Relaxed structures from a DFT study of interstitial Ge near the interface of HfO2/SiO2 on Si0.75Ge0.25(001) strained to Si

They can include metastable forms and reference structures, such as a clean host or a free molecule. Learned potentials proposed many of the starting structures, and made any amorphous part.

A periodic cell (Ge45H8Hf66O260Si200, charge -1, net moment 1 μB), relaxed in HSE06:
579
Lattice="10.8885 10.8885 0 -10.8885 10.8885 0 1.0626 -0.3853 38.1647" pbc="T T T"
O -2.521 8.091 0.133
O 2.889 13.629 0.091
Si 1.644 1.779 0.246
Si -1.374 9.243 0.226
Si 4.077 14.738 0.239
O -2.503 19.012 0.173
Si -1.365 20.157 0.213
Si 1.986 7.092 0.329
Si -6.756 9.402 0.3
Si 4.109 9.363 0.304
Ge -4.823 15.143 0.263
Si 2.049 17.968 0.308
Si -3.653 6.971 0.417
Si 1.631 12.627 0.355
Si -3.635 17.855 0.417
Si -1.724 3.56 0.496
Si 7.523 12.682 0.507
Si -3.363 12.684 0.596
Si -1.75 14.438 0.562
Si 0.27 8.153 1.54
Ge -8.004 10.993 1.521
Si 0.312 19.053 1.528
Si 3.017 5.492 1.627
Ge 5.636 8.153 1.643
Si -2.317 10.905 1.627
Ge 2.868 10.928 1.56
Si 8.541 10.927 1.644
Si 5.709 13.656 1.634
Si 3.103 16.39 1.648
Ge 0.116 2.747 1.732
Ge -2.551 5.378 1.75
Ge -5.248 8.19 1.659
Ge 0.118 13.658 1.787
Ge -2.498 16.301 1.786
Si -5.008 13.547 1.982
Ge 1.555 4.21 3.009
Si -1.044 6.779 2.977
Si 1.576 9.507 2.999
Si -9.3 9.561 2.967
Ge -3.817 9.62 2.992
Ge 7.055 9.594 2.982
Si -6.587 12.236 3.025
Si 4.339 12.243 2.952
Ge 1.612 15.093 3.025
Si -0.971 17.683 3
Si 4.381 6.733 3.07
Si -6.509 6.801 3.115
Si -1.072 1.287 3.155
Si -3.938 4.086 3.152
Si -1.055 12.161 3.178
Si -3.761 14.959 3.301
Si -2.494 2.705 4.424
Si -7.917 8.217 4.375
Ge -2.446 8.151 4.366
Si 2.981 8.153 4.358
Si -5.228 10.917 4.416
Si 5.659 10.915 4.389
Ge -7.944 13.638 4.386
Ge 2.99 13.613 4.375
Ge -2.422 19.039 4.356
Si -5.198 5.472 4.529
Si 0.218 5.495 4.462
Si 0.317 10.833 4.486
Si -10.583 10.852 4.473
Si -2.367 13.589 4.542
Si -5.168 16.345 4.519
Si 0.285 16.398 4.481
Si -1.129 4.085 5.8
Si 4.313 4.104 5.787
Si -3.805 6.823 5.841
Si 1.613 6.84 5.752
Si -6.543 9.534 5.8
Si -1.095 9.511 5.782
Si 4.333 9.521 5.769
Si 1.645 12.246 5.821
Si 7.026 12.247 5.754
Si -9.269 12.259 5.825
Si -3.844 12.257 5.768
Si 4.311 14.987 5.799
Si -3.795 17.714 5.831
Si 1.644 17.754 5.773
Si -1.095 20.408 5.775
Si -1.021 14.982 5.865
Ge 8.407 10.887 7.142
Ge -5.226 13.602 7.15
Si 0.242 2.728 7.18
Si -2.447 5.462 7.192
Ge 2.953 5.472 7.164
Ge 0.233 8.137 7.175
Si -5.182 8.181 7.196
Si 5.713 8.188 7.176
Si -7.88 10.927 7.176
Ge -2.479 10.88 7.151
Si 3.02 10.91 7.171
Si 0.313 13.612 7.222
Ge 5.667 13.6 7.154
Si -2.423 16.355 7.184
Ge 2.97 16.369 7.181
Ge 0.234 19.038 7.177
Si -1.113 1.364 8.539
Si 4.364 6.812 8.544
Si -1.096 12.249 8.537
Ge -3.844 15.006 8.547
Ge -3.852 4.113 8.564
Si 1.586 4.102 8.554
Si -6.514 6.807 8.57
Si -1.119 6.791 8.603
Si -3.828 9.529 8.576
Si 7.057 9.533 8.568
Ge -9.276 9.569 8.556
Ge 1.614 9.56 8.55
Si 4.344 12.247 8.59
Si -6.549 12.256 8.589
Si 1.625 14.994 8.589
Si -1.114 17.686 8.605
Si 0.187 0 9.923
Si 2.989 2.787 9.904
Si 5.672 5.464 9.95
Si 8.408 8.181 9.948
Si -5.154 10.911 9.939
Si 0.194 10.882 9.924
Si 5.739 10.91 9.943
Si 3.016 13.672 9.926
Ge -2.49 2.69 9.967
Si 0.25 5.441 9.957
Si -5.213 5.459 9.974
Ge -7.881 8.169 9.965
Si -2.48 8.175 9.954
Ge 3.01 8.165 9.96
Ge -2.484 13.58 9.954
Si 0.256 16.333 9.96
Si 1.593 1.393 11.136
Si 1.6 12.278 11.137
Si -1.144 4.109 11.291
Si -3.858 6.826 11.295
Si 1.603 6.8 11.333
Si 7.024 6.828 11.281
Si -6.471 9.556 11.291
Si 4.418 9.553 11.289
Si -1.142 14.997 11.285
Si 1.604 17.691 11.338
Si 4.346 4.109 11.358
Si -1.149 9.537 11.361
Si 9.735 9.54 11.36
Si -3.846 12.226 11.401
Si 7.04 12.224 11.412
Si 4.359 14.991 11.385
Ge -7.891 10.989 12.51
Ge 3.001 10.985 12.513
Ge 0.211 13.539 12.546
Ge 0.208 2.651 12.55
Ge -2.516 5.47 12.699
Si 3.014 5.528 12.709
Si 0.245 8.169 12.69
Ge -2.519 16.36 12.685
Si 3.015 16.417 12.715
Si 0.243 19.061 12.688
Ge -5.164 8.187 12.754
Ge 5.724 8.183 12.751
Si -2.514 10.856 12.804
Si 8.375 10.855 12.809
Si -5.193 13.614 12.764
Si 5.704 13.61 12.786
Ge 1.598 4.071 13.888
Si -9.208 9.588 13.873
Si 1.681 9.585 13.875
Ge 1.598 14.957 13.89
Si -1.112 6.842 14.086
Si -6.567 12.218 14.079
Si -1.085 12.2 14.064
Si 4.322 12.212 14.087
Si 9.803 12.201 14.068
Si -3.871 14.991 14.147
Si -1.117 17.731 14.076
Si -6.618 6.915 14.189
Si 4.27 6.911 14.187
Si 7.023 14.991 14.167
Ge -3.819 9.518 14.352
Ge 7.067 9.513 14.352
Si 2.665 2.492 15.234
Si 0.056 5.2 15.237
Si 2.664 13.378 15.236
Si 0.05 16.09 15.229
Si 0.58 0.168 15.293
Si -2.147 2.962 15.324
Si 0.579 11.054 15.293
Si -2.154 13.853 15.31
Si 5.874 5.75 15.445
Si -7.6 8.769 15.353
Si 3.288 8.764 15.355
Si -5.8 10.417 15.396
Si 5.089 10.41 15.401
Si -5.015 5.757 15.451
Si -2.609 7.824 15.632
Si 8.278 7.819 15.627
O 1.596 1.366 15.739
O 1.592 12.254 15.74
O -1.039 4.088 15.802
O -1.05 14.981 15.79
O -3.793 6.741 15.904
O 7.095 6.734 15.898
H 0.818 5.804 16.349
H 0.807 16.696 16.343
O 3.072 3.29 16.586
O -2.712 13.092 16.646
O 3.075 14.173 16.589
O 0.331 10.233 16.697
O 8.189 13.082 16.66
O 0.329 21.122 16.695
O 2.506 8.643 16.828
H -5.558 10.841 16.805
H 5.334 10.83 16.811
O 2.505 19.533 16.824
O 5.15 5.379 16.859
O 5.14 16.284 16.863
O -1.963 8.075 17.127
O -1.964 18.958 17.121
Si 1.303 9.356 17.673
Si 1.3 20.243 17.67
Si 2.596 3.378 18.124
Si -3.018 13.594 18.149
Si 2.597 14.265 18.126
O -4.414 14.41 18.075
O 6.479 14.424 18.053
O 1.077 3.979 18.244
O -0.833 5.913 18.17
Si 7.868 13.6 18.155
O 1.078 14.866 18.242
O -0.834 16.798 18.169
Si 5.324 4.636 18.27
Si 5.322 15.529 18.268
Si -1.076 7.502 18.363
O 0.358 8.247 18.376
Si -1.078 18.386 18.359
O 0.355 19.133 18.372
O -1.662 3.475 18.645
O -1.659 14.358 18.637
O 3.833 4.217 18.785
Si -0.38 4.488 18.809
O -8.913 10.262 18.828
O 1.978 10.263 18.83
O -8.216 12.795 18.756
O 2.672 12.795 18.765
O 3.834 15.104 18.785
Si -0.38 15.373 18.808
O -3.397 12.362 19.097
O 7.466 12.384 19.117
O -4.941 5.563 19.444
O 5.949 5.564 19.442
Si -8.834 11.638 19.676
Si 2.057 11.637 19.684
O -1.854 7.75 19.791
O -1.861 18.633 19.785
O 0.545 1.247 20.035
O 0.548 12.13 20.047
O -4.233 10.067 20.123
O 6.646 10.074 20.131
O -0.177 4.717 20.383
Si -3.364 11.425 20.397
Si 7.516 11.431 20.406
O -0.178 15.6 20.382
O -1.776 11.129 20.625
O 9.107 11.135 20.611
Si -4.527 5.18 20.963
O -7.98 11.46 21.027
O 2.912 11.458 21.035
Si -4.524 16.073 20.961
Si -0.513 1.02 21.208
Si -0.51 11.908 21.22
O -3.089 4.526 21.251
O -3.087 15.417 21.252
Si -1.706 7.983 21.389
Hf -4.912 8.789 21.443
Si -1.706 18.869 21.382
Hf 5.975 8.795 21.456
O 5.251 15.048 21.59
O -5.638 15.055 21.587
O -4.538 6.653 21.66
O 6.354 6.657 21.659
O 3.219 5.764 21.828
O -0.558 8.946 21.802
O -3.845 12.1 21.774
O 7.047 12.093 21.793
O 3.222 16.647 21.825
O -0.553 19.833 21.778
O -0.873 2.405 22.049
Hf -1.197 4.457 21.984
O -6.757 8.225 22.037
O 4.129 8.229 22.024
Hf -1.194 15.344 21.987
O -0.868 13.294 22.056
O -1.595 6.567 22.227
O -3.062 8.549 22.19
O 7.833 8.55 22.191
O -1.59 17.457 22.226
O 2.824 3.152 22.324
Si 3.859 4.372 22.347
O 1.535 7.711 22.316
O 2.828 14.034 22.329
O 1.534 18.591 22.306
Si 3.86 15.257 22.35
O 0.147 0.276 22.487
Si 2.995 7.195 22.528
O 0.15 11.167 22.502
Si 2.994 18.076 22.528
O -5.489 10.249 22.721
O 5.395 10.254 22.739
Hf -7.785 11.923 22.936
Hf 3.113 11.925 22.943
O 0.363 4.812 23.304
Hf 0.682 9.239 23.304
O 0.368 15.692 23.312
Hf 0.677 20.12 23.29
O -8.316 9.952 23.434
Hf -3.336 6.63 23.481
O 2.582 9.957 23.45
Hf -3.332 17.521 23.48
Hf -4.333 11.735 23.663
Hf 6.555 11.736 23.684
O -6.023 12.823 23.709
O 4.867 12.822 23.736
O 1.555 1.826 23.875
O 1.565 12.712 23.89
O 3.816 4.6 24.002
O -4.444 5.006 23.979
O 3.815 15.49 24.004
O -4.443 15.9 23.977
Hf -0.48 1.542 24.099
O -2.059 4.865 24.104
Hf -0.471 12.43 24.117
O -2.057 15.75 24.1
O 3.331 7.216 24.2
O -5.032 7.605 24.203
O 5.858 7.611 24.198
O -2.503 12.865 24.151
O 8.379 12.874 24.154
O 3.326 18.097 24.2
Hf 1.816 3.835 24.327
Hf -6.467 9.191 24.273
Hf 4.424 9.196 24.294
Hf 1.822 14.72 24.34
O 0.55 7.831 24.829
O 0.551 18.711 24.817
Hf -0.489 6.035 24.887
O -2.184 7.441 24.933
O -0.262 10.612 24.901
O 10.606 10.607 24.878
Hf -0.489 16.917 24.891
O -2.184 18.323 24.94
O -4.695 10.155 25.036
Hf 5.015 5.92 25.142
O 6.194 10.157 25.056
Hf 5.017 16.804 25.147
O -7.208 11.223 25.203
O 3.685 11.222 25.238
Hf -3.417 14.492 25.162
Hf 7.472 14.496 25.172
O 0.081 3.07 25.402
O 0.093 13.956 25.421
O 1.35 5.485 25.612
O 1.353 16.371 25.618
O -4.344 12.566 25.662
O 6.551 12.565 25.686
Hf -6.382 13.079 25.837
Hf 4.512 13.074 25.874
O 2.684 3.004 26.036
O 2.691 13.897 26.056
O -5.331 14.895 26.076
O 5.559 14.895 26.084
Hf 2.131 7.317 26.177
O -7.206 8.78 26.175
O 3.683 8.775 26.191
Hf 2.136 18.202 26.17
O -4.212 6.265 26.479
O 6.668 6.272 26.479
O 3.729 6.027 26.662
O -2.303 9.768 26.665
O 8.582 9.759 26.676
O 3.735 16.913 26.668
O -1.13 6 26.761
O -1.128 16.878 26.765
Hf -2.611 7.581 26.933
Hf 8.274 7.575 26.941
Hf 10.499 10.431 26.935
Hf -4.088 10.636 26.894
Hf 6.803 10.642 26.918
O 1.423 0.773 26.989
O 1.259 9.125 27.041
Hf -0.386 10.425 26.961
O 1.436 11.662 27.032
O 1.25 20.005 27.021
O -2.93 3.757 27.066
Hf -7.904 10.47 27.059
Hf 2.994 10.468 27.086
O -2.928 14.643 27.051
O -0.982 12.343 27.192
O 9.89 12.346 27.182
Hf 0.898 2.712 27.302
Hf 0.909 13.597 27.323
O -6.226 11.785 27.473
O 4.67 11.784 27.512
O -4.401 8.815 27.705
O 6.476 8.824 27.723
Hf -4.408 15.807 28.044
Hf -4.404 4.92 28.052
O 1.916 6.907 28.225
O -0.939 7.942 28.172
O 1.929 17.79 28.224
O -0.946 18.807 28.181
O -0.536 3.92 28.345
O -3.657 12.028 28.307
O 7.234 12.028 28.342
O -0.534 14.795 28.359
O 2.202 3.791 28.451
Hf -2.047 13.381 28.527
Hf 8.846 13.389 28.535
O 2.209 14.664 28.487
O -6.02 14.581 28.603
O 4.88 14.567 28.613
Hf 3.352 5.468 28.65
O -2.896 6.19 28.701
Hf 3.355 16.346 28.658
O -2.897 17.062 28.698
Hf -0.963 5.86 28.905
Hf -0.966 16.735 28.91
O -5.692 6.394 29.006
O 5.19 6.397 29.002
O -8.156 9.727 29.023
O -0.303 10.333 29.038
O 10.58 10.319 29.003
Hf 0.797 8.514 29.147
O 2.736 9.721 29.054
Hf 0.796 19.387 29.126
Hf -5.338 12.765 29.302
Hf 5.567 12.772 29.36
O 0.854 1.866 29.471
Hf -5.123 8.333 29.543
O 0.876 12.749 29.541
O -3.622 14.36 29.534
Hf 5.744 8.332 29.556
O 7.267 14.356 29.56
O -5.507 10.486 29.765
O 5.382 10.484 29.812
O -7.214 12.395 29.994
O 3.702 12.395 30.055
Hf 2.291 2.962 30.321
O 0.145 6.933 30.266
O 0.158 17.8 30.258
O -1.674 12.748 30.415
O 9.226 12.76 30.423
Hf 2.32 13.845 30.373
O 2.834 5.106 30.519
O 7.364 8.222 30.525
O -3.52 8.272 30.546
O 2.881 15.971 30.538
Hf -7.289 10.375 30.66
Hf 3.594 10.368 30.697
Hf 10.84 11.361 30.719
Hf -0.048 11.371 30.773
O -1.382 4.655 30.885
O -1.374 15.518 30.924
O -6.482 8.49 31.032
O 0.832 20.229 31.022
O 4.387 8.478 31.057
O 0.83 9.354 31.06
O -5.077 13.329 31.315
O 5.82 13.387 31.398
Hf -3.007 14.124 31.533
Hf 7.893 14.122 31.559
O 1.869 0.824 31.697
O 1.01 3.666 31.802
O 1.912 11.721 31.769
O 1.035 14.566 31.831
O 3.448 3.351 32.137
Si -0.35 4.487 32.104
Si -3.197 8.425 32.121
Si 7.694 8.405 32.094
Si -0.336 15.369 32.145
O -3.834 4.921 32.245
O 3.477 14.254 32.236
O -3.863 15.807 32.193
Hf 0.241 7.85 32.317
O -1.732 18.739 32.35
Hf 0.256 18.743 32.301
O 2.368 7.187 32.419
O -1.747 7.834 32.364
O 9.84 10.982 32.419
O 2.383 18.077 32.393
O 7.434 9.943 32.485
O -1.062 11.039 32.489
Si -6.135 13.412 32.548
Hf 2.477 5.158 32.612
O -3.44 9.953 32.553
Hf 2.49 16.058 32.626
Si 4.803 13.47 32.676
O 0.321 5.789 32.765
O -7.768 9.788 32.802
O -3.139 12.618 32.781
O 7.77 12.581 32.781
O 0.33 16.691 32.776
O -4.413 7.587 32.901
O 6.484 7.584 32.894
O 3.177 9.821 32.862
O -6.728 11.927 32.887
O 4.228 11.98 33.015
O 4.718 5.941 33.106
Hf -6.851 7.939 33.095
Hf 4.025 7.929 33.129
Si 8.378 11.129 33.083
Si -2.535 11.178 33.149
Si -8.251 11.302 33.091
O 4.712 16.827 33.087
O -1.185 3.579 33.197
Si -4.532 5.938 33.249
Si 6.37 5.934 33.23
Si 2.714 11.346 33.157
O -1.13 14.47 33.263
O -5.52 14.127 33.85
O 5.415 14.169 34.012
O 0.255 8.726 34.091
O 0.352 19.629 34.07
O 1.769 0.676 34.388
O 1.909 11.667 34.478
O 2.427 5.175 34.571
O 2.445 16.098 34.582
O -3.647 16.729 34.603
O -3.733 5.851 34.666
O 8.248 10.949 34.706
O -2.759 11.054 34.768
Si -0.973 3.416 34.861
Si -0.907 14.336 34.927
O 3.385 7.588 34.976
O 3.436 18.503 34.959
O 3.372 2.379 35.245
O 0.537 2.82 35.175
O 0.618 13.768 35.258
O -1.574 18.391 35.308
O -1.293 4.898 35.4
O -1.66 7.462 35.405
O 8.717 13.396 35.401
Si -5.947 13.733 35.376
O -1.227 15.829 35.442
Si 1.854 1.86 35.508
Si -0.157 8.122 35.524
O -2.1 13.422 35.463
O 3.473 13.419 35.494
Si 5.097 13.657 35.546
Si -0.089 19.054 35.506
Si -2.427 6.054 35.624
Si 2.41 6.425 35.601
Si 1.946 12.833 35.617
Si -2.358 17.003 35.572
Si 2.464 17.349 35.602
Si 7.773 12.109 35.724
O 6.16 12.412 35.672
O -4.758 12.658 35.743
O 0.887 6.932 35.807
Si -3.163 12.237 35.809
O 0.965 17.891 35.872
O 4.88 4.085 36.388
O -0.05 9.168 36.787
O 5.457 14.647 36.79
O -0.046 20.1 36.776
O 1.841 1.224 36.994
O -2.983 17.065 37.048
O 2.757 5.912 37.099
O -3.02 5.97 37.129
O 1.888 12.127 37.069
O 2.875 16.787 37.07
O 8.118 11.665 37.225
H -0.203 3.618 37.329
H -5.035 9.567 37.252
H 5.817 9.556 37.26
O -2.866 11.736 37.306
H -0.229 14.456 37.383
Si 4.899 3.738 38.032
O -6.806 7.917 37.994
O 4.048 7.896 37.985
O -6.952 13.284 38.066
